Task: estimate the r2SCAN-D4//ωB97X-D3(BJ) result for the gas-phase ion-pair formation e⁻ + TeH(vinyl) → TeH⁻ + C2H3⁺ + e⁻ (remark: not checked against measurements).
Answer: thermodynamic energy threshold E_thr at 0 K 9.18 eV

Q: What does CCSD(T)//ωB97X-D3(BJ) give for the gas-phase dissociative electron attachment e⁻ + ZrCl(NH2) → ZrCl⁻ + NH2 (remark: not checked against measurements; a ground state's spin is unsure)?
A: The thermodynamic energy threshold E_thr at 0 K is 3.29 eV.

Task: estimate the r2SCAN-D4//ωB97X-D3(BJ) result for dissociative electron attachment to gas-phase InHFCl yielding Cl⁻ and InHF (remark: not checked against measurements).
Answer: thermodynamic energy threshold E_thr at 0 K 0.27 eV

Q: What does CCSD(T)//ωB97X-D3(BJ) give for RhH⁺ formation from gas-phase Rh(O)H (e⁻ + Rh(O)H → RhH⁺ + O + 2e⁻) (remark: not checked against measurements; a large triples correction)?
A: The thermodynamic energy threshold E_thr at 0 K is 12.22 eV.

Q: What does r2SCAN-D4//ωB97X-D3(BJ) give for dissociative electron attachment to gas-phase AlCl(NCO) yielding Al(NCO)⁻ + Cl (remark: not checked against measurements)?
A: The thermodynamic energy threshold E_thr at 0 K is 2.99 eV.

Task: estimate the CCSD(T)//ωB97X-D3(BJ) result for the gas-phase ion-pair formation e⁻ + Zn(SMe) → Zn⁺ + SMe⁻ + e⁻ (remark: not checked against measurements).
Answer: thermodynamic energy threshold E_thr at 0 K 8.53 eV

Task: estimate the CCSD(T)//ωB97X-D3(BJ) result for dissociative electron attachment to gas-phase MoH6 yielding H⁻ and MoH5 (remark: not checked against measurements).
Answer: thermodynamic energy threshold E_thr at 0 K 1.90 eV

Q: What does CCSD(T)//ωB97X-D3(BJ) give for dissociative electron attachment to gas-phase RhOI2 yielding I⁻ and RhOI (remark: not checked against measurements; some of this molecule's thresholds have a large triples correction)?
A: The thermodynamic energy threshold E_thr at 0 K is -0.91 eV.

Q: What does r2SCAN-D4//ωB97X-D3(BJ) give for the gas-phase ion-pair formation e⁻ + Mo(MeCp)(CO)(NO) → Mo(MeCp)(CO)⁺ + NO⁻ + e⁻ (remark: not checked against measurements)?
A: The thermodynamic energy threshold E_thr at 0 K is 9.73 eV.

Q: What does ωB97M-V//ωB97X-D3(BJ) give for the gas-phase dissociative ionization e⁻ + AsH2(NMe2) → AsH(NMe2)⁺ + H + 2 e⁻ (remark: not checked against measurements)?
A: The thermodynamic energy threshold E_thr at 0 K is 9.61 eV.

Q: What does r2SCAN-D4//ωB97X-D3(BJ) give for dissociative electron attachment to gas-phase RhF2Cl yielding RhFCl⁻ + F (remark: not checked against measurements)?
A: The thermodynamic energy threshold E_thr at 0 K is 0.51 eV.

Q: What does PBE0-D3(BJ)//ωB97X-D3(BJ) give for dissociative electron attachment to gas-phase POI2 yielding I⁻ and POI (remark: not checked against measurements)?
A: The thermodynamic energy threshold E_thr at 0 K is -2.10 eV.